We ran HISS + one-dimensional multiphonon theory with HSE06 coupling on a rhodium dopant on a silicon site (Rh_Si) in β-trisilicon tetranitride (P63/m) (N↑ − N↓ equivalent to 1 μB at q = -2 and 0 μB at q = -3, higher-lying local minimum at q = -2) (remark: one charge is never the lowest (negative U); the spin is unsure; a lower electronic state was found; the carrier changes its orbital on the way; one vibration describes it poorly; the repulsion is overstated; such values missed their lab check badly, and real capture can be far faster) and found that its direct non-radiative multiphonon capture cross-section for electrons at 300 K, defect initially in charge state -2 is 1.3e-18 cm².

When a complex of a hydrogen interstitial defect and a hydrogen interstitial defect (H_i–H_i) in monoclinic hafnium dioxide (P21/c) (N↑ − N↓ equivalent to 1 μB at q = -1 and 0 μB at q = -2, higher-lying local minimum at q = -1) is calculated with DD-r2SCAN + one-dimensional multiphonon theory with HSE06 coupling (remark: one charge is never the lowest (negative U); it has rearranged away from the named sites; the pair isn't bound at some charges; the carrier changes its orbital on the way; depends on where the coupling is taken; such values missed their lab check badly, and real capture can be far faster), the direct non-radiative multiphonon capture cross-section for electrons at 300 K, defect initially in charge state -1 is 5.3e-22 cm².

When a carbon dopant on an oxygen site (C_O) in monoclinic gallia (O site with 4 Ga ligands, mean bond length 2.01 Å, net spin moment 1 μB when the charge is -1 and 0 μB when it is -2, metastable geometry at charge -1) is calculated with r2SCAN + one-dimensional multiphonon theory with HSE06 coupling (remark: the host also self-traps holes; from an extrapolated curve; other routes probably dominate; such values missed their lab check badly, and real capture can be far faster), the σ_p(T = 300 K) for direct multiphonon capture of a hole at a defect of charge -2 is 1e-19 cm².

We ran r2SCAN + one-dimensional multiphonon theory with HSE06 coupling on interstitial N in wurtzite ZnO (P63mc) (net spin 2 μB at charge +1 and 1 μB at charge 0) (remark: from an extrapolated curve; such values missed their lab check badly, and real capture can be far faster) and found that its σ_p(T = 300 K) for direct multiphonon capture of a hole at a defect of charge 0 is 1.6e-16 cm².

We ran DD-r2SCAN + one-dimensional multiphonon theory with HSE06 coupling on a niobium dopant on a silicon site (Nb_Si) in α-quartz silicon(IV) oxide (P3221) (spin state with total moment 1 μB for defect charge 0 and 2 μB for defect charge -1) (remark: other routes probably dominate; such values missed their lab check badly, and real capture can be far faster) and found that its direct non-radiative multiphonon capture cross-section for electrons at 300 K, defect initially in charge state 0 is 1.2e-20 cm².

We ran r2SCAN + one-dimensional multiphonon theory with HSE06 coupling on Na on Ga's site in wurtzite GaN (P63mc) (net spin 1 μB at charge -1 and 0 μB at charge -2) (remark: from an extrapolated curve; other routes probably dominate; such values missed their lab check badly, and real capture can be far faster) and found that its σ_p(T = 300 K) for direct multiphonon capture of a hole at a defect of charge -2 is 1.2e-15 cm².

When a zirconium interstitial defect (Zr_i) in elemental silicon (spin state with total moment 3 μB for defect charge +1 and 2 μB for defect charge 0) is calculated with HSE06 + one-dimensional multiphonon theory (remark: the spin is unsure; from an extrapolated curve; other routes probably dominate; such values missed their lab check badly, and real capture can be far faster), the direct non-radiative multiphonon capture cross-section for electrons at 300 K, defect initially in charge state +1 is 4.2e-15 cm², the direct non-radiative multiphonon capture cross-section for electrons at 150 K, defect initially in charge state +1 is 1.7e-15 cm², the direct non-radiative multiphonon capture cross-section for electrons at 450 K, defect initially in charge state +1 is 8.9e-15 cm², the nonradiative electron capture coefficient at 300 K, direct multiphonon emission, for a center initially in charge state +1 is 8.7e-08 cm³/s and the apparent activation energy for thermally activated electron capture, from σ_n(T) near 300 K, capture at charge +1 is 0.05 eV.

When a vacancy of C next to a vacancy of C in 4H-SiC (P63mc) (on the quasi-cubic site of C and the quasi-cubic site of C, net spin 1 μB at charge -1 and 0 μB at charge -2) is calculated with HISS + one-dimensional multiphonon theory with HSE06 coupling (remark: such values missed their lab check badly, and real capture can be far faster), the direct non-radiative multiphonon capture cross-section for electrons at 300 K, defect initially in charge state -1 is 1.2e-16 cm².